formula, symmetry, functional, photon energy hν at the 1 per micron onset of direct absorption [eV], calculated energy difference ΔE (absorption onset minus band gap) [eV], photon energy hν at the 10 per micron onset of direct absorption [eV], α_dir(589 nm) [per μm], ideal PCE at 0.5 μm absorber thickness (direct transitions only) [%]
Ba₆La₂Fe₄O₁₅, "Cc, #9", r2SCAN+U shifted to the HSE06 gap, 4.03, 0.16, 4.88, 0.00, 0.0
RbZrCl₅, "C2/c, #15", r2SCAN+rVV10 shifted to the HSE06 gap, 4.27, 0.10, 4.47, 0.00, 0.0
C2H3N3O5SZn2, Pnma, r2SCAN+rVV10 shifted to the HSE06 gap, 6.98, 0.48, 7.25, 0.00, 0.0
C₁₄H₂₆CuO₂₀S₂, "P1̄, #2", r2SCAN+rVV10 shifted to the HSE06 gap, 5.16, 1.67, 5.25, 0.00, 0.1
C₇H₈ClNO₆, "P1̄, #2", r2SCAN+rVV10 shifted to the HSE06 gap, 4.64, 0.03, 4.70, 0.00, 0.0
Li₂ThSnBr₈, "P1̄, #2", r2SCAN+rVV10 shifted to the HSE06 gap, 3.89, 0.16, 3.94, 0.00, 0.1
Cs2Zn(SO4)2·6H2O, P21/c, r2SCAN shifted to the HSE06 gap, 7.97, 1.21, 8.82, 0.00, 0.0
C₂₂H₁₈Ag₄N₄O₈, "P1̄, #2", r2SCAN+rVV10 shifted to the HSE06 gap, 3.11, 0.04, 3.95, 0.00, 3.2
RbKFeCl₄, "P2₁, #4", r2SCAN+U+rVV10 shifted to the HSE06 gap, 4.00, 0.32, 5.65, 0.00, 0.1
CaTi4O9, P4/n, r2SCAN shifted to the HSE06 gap, 4.37, 0.01, 5.64, 0.00, 0.0
Cs₂PaBr₅F, "I4mm, #107", r2SCAN+rVV10 shifted to the HSE06 gap, 4.42, 1.10, 6.39, 0.00, 0.1
Pb₂HfTiO₆, "I4mm, #107", r2SCAN shifted to the HSE06 gap, 4.04, 0.61, 4.53, 0.00, 0.0